DFT results

AuIrS₄ [P2/m]; GGA-PBEsol; volume 18 Å³/atom
Ag₆AsPS₆ [R3], at 1.5 GPa; r²SCAN; volume 21 Å³/atom
Cr4FeAl5 [P4/mmm]; MACE-MPA-0 (machine-learned potential); volume 14 Å³/atom
In4Al3P4Sb3 [R3m]; MACE-MPA-0 (machine-learned potential); volume 28 Å³/atom